r²SCAN run on SrGaB2S5O (P1) (remark: doubtful: the cell and its end members may not have kept one structure) finished: energy of mixing from SrGaB2O6 and SrGaB2S6 in the R-3 structure = -38.56 meV/atom